[DFT-r2SCAN] Na6Hg3F14 [P3]: volume = 15.1 Å³/atom
[DFT-r2SCAN] Sr2Pd4Zn3In [P-4m2]: volume = 20.4 Å³/atom
[DFT-r2SCAN] CaEuTi2N4 [Pmm2]: volume = 13.6 Å³/atom
[r²SCAN+rVV10] TlAgNpBr6 [P-31c]: volume = 34.8 Å³/atom
[DFT-r2SCAN] RhIr4 [I4/m]: volume = 14.1 Å³/atom
[DFT-r2SCAN] YPt2Zn3 [Immm]: volume = 17.8 Å³/atom
[DFT-r2SCAN] Ba2Au3Ge [Pmm2]: volume = 28.2 Å³/atom
[DFT-r2SCAN] Ca3Pd4Si2 [C2/m]: volume = 20.3 Å³/atom
[DFT-r2SCAN] Zr2Ir3Si5 [Ibam]: volume = 15.7 Å³/atom
[r²SCAN+U] Ba2BiNiO6 [Fm-3m]: volume = 13.9 Å³/atom
[DFT-r2SCAN] MoPd5Ag2 [I4/mmm]: volume = 15.5 Å³/atom
[DFT-r2SCAN] ZnInGa [F-43m]: volume = 20.7 Å³/atom
[r²SCAN+rVV10] FrK3Te2 [Pmc21]: volume = 43.2 Å³/atom
[DFT-r2SCAN] Pd3Pt2Bi2 [C2/m]: volume = 19.0 Å³/atom
[DFT-r2SCAN] Cd2TiO4 [Fd-3m]: volume = 13.0 Å³/atom
[r²SCAN+rVV10] CaPb3Br8 [R-3m]: volume = 34.4 Å³/atom
[DFT-r2SCAN] TiPtZnAl [F-43m]: volume = 14.9 Å³/atom
[DFT-r2SCAN] TiFe6Al [P4/mmm]: volume = 12.4 Å³/atom
[DFT-r2SCAN] CrZrSe3 [R-3]: volume = 22.6 Å³/atom
[DFT-r2SCAN] FePd3Pt4 [C2/m]: volume = 14.9 Å³/atom
[DFT-r2SCAN] Ni5Sb [Cmme]: volume = 11.9 Å³/atom
[r²SCAN+U] Rb2CeNpO6 [Fm-3m]: volume = 16.3 Å³/atom
[DFT-r2SCAN] CaCu6Zn6 [Immm]: volume = 14.0 Å³/atom
[DFT-r2SCAN] Ag2SnSb [C2/m]: volume = 22.8 Å³/atom
[DFT-r2SCAN] La3Cu8Ga3 [C2/m]: volume = 17.8 Å³/atom
[DFT-r2SCAN] Co3PdPt12 [P4/mmm]: volume = 14.7 Å³/atom
[DFT-r2SCAN] NaAu2O4 [I41/a]: volume = 13.7 Å³/atom
[DFT-r2SCAN] ordered Hf0.5Ti0.5Pt3 [P4/mmm]: volume = 15.6 Å³/atom
[r²SCAN+rVV10] C21H15BrOS [P-1]: volume = 10.3 Å³/atom
[r²SCAN+rVV10] Sr3Ag2As4 [C2/m]: volume = 25.0 Å³/atom
[DFT-r2SCAN] Zr5Sn3Si [P63/mcm]: volume = 21.3 Å³/atom
[DFT-r2SCAN] ScRuGa [P-62m]: volume = 16.4 Å³/atom